crystal  space group  system  theory  remark  result  measured
ordered GaSe0.5S0.5  R3m  nanosheet, 3-layer  r²SCAN+D3(BJ)  -  calculated min. direct gap 1.715 eV  -
anatase titania(110) surface  -  slab thickness = 6.7 Å  HSE06  -  electron affinity (EA) 3.83 eV  TiO2 (anatase, I41/amd): electron affinity = 4.1 eV (conduction band minimum relative to vacuum)
ordered Sc0.5Al0.5N  R-3m  V_Sc⁰ defect, in-plane biaxial strain of +2%, (0001) orientation (pseudocubic {111}), 32-atom simulation cell, elemental phases as reference  PBE  doubtful: it includes the strain energy of another functional's geometry  E_f 8.74 eV  -
diamond cubic silicon(111) surface  -  slab thickness 6.3 Å, H-passivated  PBE  -  calculated min. direct gap 1.940 eV  bulk Si (Fd-3m): smallest direct gap = 3.5 eV (approximate value)